Calculated properties

At the r²SCAN+rVV10 level, a cubic YH$_{2}$(111)/cubic GaN(111)A junction (remark: this method failed a lab check: work of separation) shows an interfacial work of separation of 2.79 J m⁻². According to r²SCAN+rVV10, Fd-3m Gd2Ti2O7(100) on R-3c TeO3(01-12) has an interfacial work of separation of 2.38 J m⁻², a shortest nearest-neighbour distance across the interface of 1.84 angstrom and an interface dipole (ID) of -2.65 eV.